With HSE06 hybrid DFT, we obtain for tetragonal TlAgI2 [I4/mcm] a calculated E_g of 2.0 eV.
With r2SCAN meta-GGA, we obtain for monoclinic Pd2Pt3Ga [Cm] a calculated E_g of 0.0 eV.
With r2SCAN meta-GGA, we obtain for monoclinic KCu3Te2 [C2/m] a calculated E_g of 0.7 eV.
With r2SCAN meta-GGA, we obtain for Heusler ScCu2In [Fm-3m] a calculated E_g of 0.0 eV.